Calculated properties

When the reaction H2S(g) → S(surface) + H2(g) on initially bare Mo(211), after adsorbing 12.4 S per nm² (0.97 nm² cell) is calculated with RPBE//r2SCAN+rVV10 (remark: r2SCAN+rVV10 missed its lab check; a rebuilt layer, which a real surface needn't reach; r2SCAN+rVV10's magnetism here may be an artefact), the mean reaction energy (from zero up to this coverage) is -1.50 eV.
We ran r2SCAN+rVV10 on ClF3 adsorbed on aminated monoclinic HfO2 (001) with surface densities of 3.8 bridging NH2 and 3.8 bridging OH per nm² (intact molecule, surface coverage 0.95 nm^-2) (remark: the surface is metastable, as it has a lower form; at best metastable, as a reacted form is lower in r2SCAN+rVV10) and found that its net Bader charge on the adsorbate is -0.27 e and its vacuum level shift on adsorption is 0.51 eV.
When the formation of SiH3SiH2SiH2* and H* from Si3H8* on the Ni/Si-terminated NiSi(111) slab with Cl preadsorbed at an areal density of 6.9 nm⁻² (cell cross-section 1.16 nm^2) is calculated with harmonic transition-state theory on rev-vdW-DF2 (remark: this method missed its lab check on clean surfaces' barriers; the layer rearranges into a higher form than its reference, and a lower one may exist), the log10 of the backward rate constant in s⁻¹ (300 °C, per site at unit coverages) is 9.4.
When an O atom (bonded to 1 In and 2 Ga; 3.07 Å from the defect) at an O vacancy holding two H (charge +2; as one H on metal and a hydroxyl; the missing O was bonded to 2 In, 1 Ga and 1 Zn; nearest metals Zn at 1.8 Å, Ga at 1.9 Å, In at 2.8 Å, In at 2.8 Å and In at 3.2 Å) in amorphous 3:2:1 indium-gallium-zinc oxide is calculated with DFT-r2SCAN (remark: not checked against measurements; a learned potential made the glass; without the cell's charged background, about 0.2 eV higher per unit of positive charge; with the core hole its sign may differ), the initial-state O 1s binding-energy shift (relative to its element's mean in the defect-free film) is 0.32 eV and the initial-state O 1s binding-energy shift (relative to the same atom without the defect) is 0.23 eV.
We ran r2SCAN with HSE06 band edges on silver on the zinc site (Ag(Zn)) in cubic ordered Mg0.25Zn0.75Se (space group P-43m) (chemically ordered alloy) (remark: a further charge may be stable; this method missed its lab check) and found that its highest stable charge is 0.00 e and its lowest stable charge is -1 e.
When Te-site Cl in the core of the 30° Te-core Shockley partial in cubic ZnTe (space group F-43m) (b = (1/6)⟨112⟩, line along ⟨110⟩, gliding on (111), most stable core structure found, 17.3 Å of dislocation line per defect) is calculated with DFT-r2SCAN, the distance from Cl to its nearest atom (at the core, charge +1) is 2.40 Å, the Löwdin charge of Cl (at the core, charge +1) is -0.65 e, the distance of its best site from the core's centre (charge +1) is 1.9 Å and the excess Voronoi volume of its best site in the clean core (charge +1) is -0.3 %.
When a Cl atom (bonded to Si; Cl-Si 2.09 Å; one of 2 alike) of intact adsorbed Si2Cl6 on clean GaN(10-10) (coverage 1.01 × 10¹⁴ cm⁻²) is calculated with r2SCAN ΔSCF on r2SCAN+rVV10 geometries (remark: not checked against measurements; partly dissociated, with a bond stretched by over 18%; at best metastable, as a reacted form is lower), the core-level Cl 2p3/2 binding-energy shift (relative to Cl bonded to Si in gaseous Si2Cl6) is -1.85 eV, the initial-state part of the Cl 2p3/2 shift (relative to Cl bonded to Si in gaseous Si2Cl6) is -0.36 eV and the final-state (screening) part of the Cl 2p3/2 shift (relative to Cl bonded to Si in gaseous Si2Cl6) is -1.49 eV.
We ran DD-PBE0 on HSE06 geometries on a nitrogen vacancy defect complexed with germanium on the aluminum site (Vac(N)–Ge(Al)) in AlN (charge -1, spin 1/2, about Cs symmetry, nucleus: Ge with 3 N at 1.98 to 2.01 Å, part of the defect, 2.86 Å from the atom with the most spin) (remark: this charge is never the stable one) and found that its quadrupole coupling eQVzz/h of ⁷³Ge is 54.8 MHz and its net spin on the atom (in its Voronoi cell) is 0.094 electrons.
We ran HSE06-D3(BJ)//r2SCAN+rVV10 on the etch step (*Ge)(*Si)(*SiH)GeF + HF(g) + H2O(g) → (*Ge)(*SiH)GeF2 + *SiH + H2O(g) (HF breaking the Ge-Si back bond, with H2O as the proton's relay) on Si0.5Ge0.5(100)-(2×1):H (one H per dimer atom) (Ge centre, starting bond lengths Ge–F 1.77 Å, Ge–Si 2.40 Å, Ge–Si 2.47 Å, Ge–Ge 2.44 Å, 2.40 Å bond cleaved, surface area per cell 1.22 nm²) (remark: its k-points omit Γ, so the gap may be too wide; one random arrangement of the alloy) and found that its lowest unoccupied level of the slab (after the step, with any gaseous product gone, relative to vacuum) is -3.72 eV.
We ran G0W0@ωB97X-D3(BJ)//ωB97X-D3(BJ) on gaseous TaF5(PH3) (name: pentafluoro(phosphine)tantalum) (remark: not checked against measurements) and found that its binding energy of occupied level 7 (counted from the highest, with levels of like energy grouped) is 16.7 eV, its binding energy of occupied level 8 (counted from the highest, with levels of like energy grouped) is 17.0 eV, its binding energy of occupied level 9 (counted from the highest, with levels of like energy grouped) is 17.3 eV, its binding energy of occupied level 10 (counted from the highest, with levels of like energy grouped) is 22.8 eV, its binding energy of occupied level 11 (counted from the highest, with levels of like energy grouped) is 35.7 eV and its binding energy of occupied level 12 (counted from the highest, with levels of like energy grouped) is 36.6 eV.
We ran harmonic transition-state theory on r2SCAN+rVV10//rev-vdW-DF2 on the reaction Rh(hfac)(CO)2* → Rh(hfac)(CO)* + CO* on Rh(111) precovered with 5.7 NH per nm² (1.57 nm² cell, hfac: hexafluoroacetylacetonate) (remark: the same calculation in rev-vdW-DF2 missed its lab check on clean surfaces' barriers; the slab's lower magnetic state isn't used; may be too fast, as any rise to the separated fragments isn't counted) and found that its log10 of the forward rate constant in s⁻¹ (200 °C) is 9.5, its log10 of the forward rate constant in s⁻¹ (300 °C) is 10.1, its log10 of the forward rate constant in s⁻¹ (400 °C) is 10.6 and its log10 of the reaction probability per collision from the gas (300 °C, if the layer doesn't block it) is 0.0.
We ran RPBE//r2SCAN+rVV10 on the reaction H(surface) + HCl(g) → Cl(surface) + H2(g) on Ge(110):H (one H per top Ge atom) after 4.4 nm⁻² of the H is displaced by Cl (1.36 nm^2 surface supercell) (remark: r2SCAN+rVV10 missed its lab check on metals) and found that its mean reaction energy (from zero up to this coverage) is -0.41 eV and its mean reaction energy (from 2.2 per nm² up to this coverage) is -0.36 eV.
We ran rev-vdW-DF2 on H2O2* dissociation to OOH* + H* at the (111) surface of platinum (remark: not checked against measurements) and found that its reaction energy (each species adsorbed separately) is 0.15 eV.
When O_i at the Ga-terminated core of the 30° Shockley partial in cubic GaAs (space group F-43m) (Burgers vector 1/6⟨112⟩, line along ⟨110⟩, glide plane (111), core structure: glide set, with its core atoms paired along the line, one defect per 16.0 Å of line) is calculated with DFT-r2SCAN, the distance from O to its nearest atom (at the core, charge 0) is 1.84 Å, the Löwdin charge of O (at the core, charge 0) is -0.74 e, the distance of its best site from the core's centre (charge 0) is 1.1 Å and the excess Voronoi volume of its best site in the clean core (charge 0) is 0.8 %.
When cleavage on the (110) plane of BeTe (space group F-43m) (cut between atomic planes 2.00 Å apart, with Be and Te outermost on both sides) is calculated with DFT-r2SCAN, the rigid separation energy (at a rigid opening of 1.4 Å) is 1.243 J/m², the rigid separation energy (at a rigid opening of 1.9 Å) is 1.464 J/m², the rigid separation energy (at a rigid opening of 2.6 Å) is 1.594 J/m², the rigid separation energy (at a rigid opening of 3.6 Å) is 1.653 J/m² and the rigid separation energy (rigidly separated, far apart) is 1.674 J/m².
We ran PBEsol on rescaled r2SCAN geometries on the Cl-H complex (off-center substitutional Cl at the Ru site, interstitial H) in hexagonal Ru (space group P6_3/mmc) (periodic simulation cell of 96 sites) (remark: not checked against measurements; may include binding to the vacancy beside Cl; only an order of magnitude, with no vibrational entropy) and found that its log10 of the equilibrium pairing constant (the pairs' concentration over the product of the lone atoms', all per host atom, in dilute solution at 100 °C) is 4.6 and its log10 of the equilibrium pairing constant (the pairs' concentration over the product of the lone atoms', all per host atom, in dilute solution at 400 °C) is 2.8.